DFT (r2SCAN) gives neutral O in an interstitial position (Oᵢ) in TaPd₆Al [P4/mmm, tetragonal] (pure-element reservoirs, 32-atom supercell) a defect formation enthalpy ΔHf of -0.2 eV.
hybrid DFT (HSE06) predicts that Pd₄P (110) [I4₁/a, tetragonal] (7.2 Å thick) has an E_vac − EF of 4.8 eV.
DFT (r2SCAN) predicts that CaMg₂P₂O₈ (10-11) [P-3, trigonal] (11.5 Å thick) has a conduction band minimum below the vacuum level of 1.8 eV.
DFT (r2SCAN) gives Pb₂Sn₂SeTe₂S [Pm, monoclinic] (remark: doubtful: it includes the strain energy of another functional's geometry) an energy of mixing ΔE_mix (reference states: Pb₂Sn₂SeTe₃ and Pb₂Sn₂SeS₃, both in space group R3m) of 22.13 meV/atom.
DFT (PBEsol) predicts that Li₃Ba₂NbN₄ [C2/c, monoclinic] has a ΔEf of -0.9 eV per atom.
DFT (PBEsol) predicts that Ta₄TiPt₃ [Cmmm, orthorhombic] has a D(E) averaged from about 0.4 eV below to about 0.4 eV above EF of 0.785 states/eV per atom and an energy of mixing ΔE_mix (reference states: Ta₅Pt₃ and Ti₅Pt₃, both in space group Cmmm) of -0.193 meV/atom.
DFT (LDA) gives TiNb₂Mo₃ (010) [Cmm2, orthorhombic] (9.0 Å thick) an E_vac − EF of 4.3 eV.
LAK gives a 2D form of Sc₂Sb₂Se₃Te₃ a calculated widest DOS gap near the Fermi level EF of 1.159 eV and a calculated E_LUMO − E_HOMO of 1.159 eV.
DFT (r2SCAN) predicts that a neutral La monovacancy (V_{La}) (next to 6 La and 8 Mg) in Mg₄La₃Sc [P4/mmm, tetragonal] (supercell of 32 atoms) has a D(E) averaged from about 0.4 eV below to about 0.4 eV above EF of 1.088 states/eV per atom.
LAK predicts that neutral antisite Ga on the Ge sublattice (Ga_{Ge}) in YGaGe [P3m1, trigonal] (supercell of 24 atoms) has a D(E) averaged from about 0.4 eV below to about 0.4 eV above EF of 0.183 states/eV per atom.
DFT (LDA) gives Ti₄MoC₅ [R-3m, rhombohedral] a D(E) averaged from about 0.4 eV below to about 0.4 eV above EF of 0.281 states/eV per atom.
BEEF-vdW gives a neutral U monovacancy (V_{U}) in UPd₂Al₃ [P6/mmm, hexagonal] (pure-element reservoirs, 36-atom supercell) (remark: not the ground state; doubtful: it includes the strain energy of another functional's geometry) a defect formation enthalpy ΔHf of 3.1 eV.
SCAN gives PtPdV₆Si₄ [Pm, monoclinic] a D(E) averaged from about 0.4 eV below to about 0.4 eV above EF of 0.648 states/eV per atom.
HISS predicts that InGa₂AlO₆ (001) [C2/c, monoclinic] (7.8 Å thick) has a calculated direct gap Eg,dir of 3.893 eV.
DFT (r2SCAN) gives a neutral Pt vacancy (next to 4 Mg, 4 Pt and 4 Zr) in Mg2ZrPt3 [P4/mmm] (24-atom cell) a mean radial shift ⟨Δr⟩ of the defect's first neighbours (negative if inward) of -0.010 Å and a max. displacement of host atoms of 0.106 Å.
DFT (PBEsol) gives Fe₅PtPdNi₃ (010) [Amm2, orthorhombic] (3.6 Å thick) a surface energy σ of 2.5 J/m².